Calculations on substitutional hafnium on the titanium site in tistarite (titanium(III) oxide) (1/16 substitution) with PET-OMAD-S (machine-learned potential) yield a substitution energy of -0.15 eV.

Calculations on substitutional tungsten on the silicon site in orthorhombic silicon disulfide (1/16 substitution) with DFT (r2SCAN) (remark: doubtful: it includes the strain energy of another functional's geometry) yield a substitution energy of 2.65 eV.

With PET-OMAD-S (machine-learned potential), we obtain for substitutional magnesium on the zinc site (site 2 of 3) in Ca₆Zn₅Ga (C2/m) (1/15 substitution) a substitution energy of 0.43 eV.

With DFT (r2SCAN), we obtain for substitutional platinum on the palladium site (site 4 of 5) in TaFePd₁₄ (P4/mmm) (1/28 substitution) a substitution energy of -0.26 eV.

With MS1, we obtain for substitutional gallium on the silicon site (6-fold site) in HfGe₂Si₃N₈ (C2/m) (1/6 substitution) (remark: doubtful: it includes the strain energy of another functional's geometry) a substitution energy of 2.73 eV.

Calculations on substitutional calcium on the scandium site (site 1 of 2) in YSc₃Sb₄ (Cmmm) (1/12 substitution) with MACE-MPA-0 (machine-learned potential) yield a substitution energy of 0.52 eV.

Calculations on Sr substituting for La in LaPdSi (P213) (1 in 8) with DFT (PBEsol) yield a substitution energy of 0.54 eV.

With DFT (LDA), we obtain for Zn substituting for Al in Ta3Al2C (P4132) (1 in 8) a substitution energy of 0.20 eV.

Calculations on substitutional platinum on the copper site in Ag₅Cu (P3̄m1) (1/4 substitution) with DFT (r2SCAN) yield a substitution energy of -0.56 eV.

Calculations on substitutional silicon on the boron site in MnB₂GeO₆ (R3̄) (1/8 substitution) with r2SCAN+rVV10 yield a substitution energy of 2.25 eV.

With DFT (PBEsol), we obtain for substitutional antimony on the zinc site in Cu₂ZnSiSe₄ (copper zinc silicon selenide) (Pmn2₁) (1/4 substitution) a substitution energy of 2.47 eV.

Calculations on substitutional aluminum on the magnesium site (4-fold site) in MgV₂O₄ (R3m) (1/4 substitution) with r2SCAN+rVV10 yield a substitution energy of -0.54 eV.

With DFT (r2SCAN), we obtain for substitutional zirconium on the tantalum site in Ca₂LaTaO₆ (R3̄) (1/7 substitution) (remark: doubtful) a substitution energy of 1.87 eV.

With DFT (r2SCAN), we obtain for substitutional zinc on the copper site in Ni₃Cu (C2/m) (1/9 substitution) a substitution energy of -0.45 eV.

Calculations on substitutional chromium on the molybdenum site in Cr3Si-type Mo₃Al (1/24 substitution) with DFT (PBEsol) yield a substitution energy of 0.47 eV.

With DFT (PBEsol), we obtain for substitutional boron on the phosphorus site in MgNiP (P6₃/mmc) (1/8 substitution) (remark: doubtful) a substitution energy of 2.02 eV.

Calculations on substitutional antimony on the titanium site in SrTiO₃ (strontium titanate) (Imma) (1/6 substitution) with DFT (r2SCAN) yield a substitution energy of 6.50 eV.

Calculations on Au substituting for Ni (next to 12 Al) in Ni3Al8 (C2/m) (1 in 9) with PET-OMat-S (machine-learned potential) yield a substitution energy of 0.74 eV.

With DFT (r2SCAN), we obtain for substitutional nitrogen on the oxygen site (site 3 of 4) in ordered CuIn₀.₇₅Ga₀.₂₅O₂ (P2/m) (1/16 substitution) a substitution energy of 4.06 eV.

With hybrid DFT (HSE06), we obtain for substitutional antimony on the tin site (next to 12 Nb) in Ta₂Nb₁₀Sn₃As (Pmmm) (1/6 substitution) a substitution energy of -0.68 eV.

Calculations on substitutional chlorine on the oxygen site in Cs₂KIrO₆ (Fm3̄m) (1/24 substitution) with SevenNet-l3i5 (machine-learned potential) yield a substitution energy of -2.27 eV.

With PET-OMat-S (machine-learned potential), we obtain for substitutional aluminum on the zinc site (next to 6 Ag and 2 Au) in AuAg₅Zn₆ (Cmmm) (1/18 substitution) a substitution energy of -0.16 eV.

With optB88-vdW, we obtain for substitutional strontium on the lanthanum site (next to 4 Al and 4 Mg) in MgLa₃Al₂ (P3̄m1) (1/18 substitution) (remark: doubtful: it includes the strain energy of another functional's geometry) a substitution energy of 0.37 eV.

With DFT (PBEsol), we obtain for Hf substituting for Zr in Zr2Pd9Cu (P4/mmm) (1 in 4) a substitution energy of -0.13 eV.

With SevenNet-0+D3(BJ) (machine-learned potential), we obtain for P substituting for S (site 3 of 5) in Mg4Zn4S5Te3 (P3m1) (1 in 15) a substitution energy of 1.79 eV.

Calculations on substitutional antimony on the selenium site (site 1 of 6) in a sheet of ordered W₀.₂Mo₀.₈S₀.₈Se₁.₂ (1/12 substitution) with DFT (PBEsol) yield a substitution energy of 2.05 eV.

Calculations on substitutional platinum on the cobalt site in Hg2CuTi-type Mn₂CoGe (1/8 substitution) with DFT (PBEsol) (remark: doubtful) yield a substitution energy of 0.30 eV.

Calculations on Br substituting for N in MoN (P3m1) (1 in 18) with MACE-MPA-0 (machine-learned potential) yield a substitution energy of 5.73 eV.

With DFT (r2SCAN), we obtain for Mo substituting for Zr (3-fold site) in Zr3GeN2 (P63/mmc) (1 in 18) a substitution energy of 2.14 eV.

Calculations on Hf substituting for Y in YPtP (P-6m2) (1 in 12) with DFT (LDA) (remark: doubtful: it includes the strain energy of another functional's geometry) yield a substitution energy of 1.10 eV.

Calculations on substitutional antimony on the arsenic site in ordered BeSiP₁.₅As₀.₅ (C2) (1/6 substitution) with DFT (PBEsol) yield a substitution energy of 0.99 eV.

With OFR2, we obtain for substitutional vanadium on the niobium site (site 2 of 2) in NbIr (Pmma) (1/12 substitution) (remark: doubtful: it includes the strain energy of another functional's geometry) a substitution energy of 0.21 eV.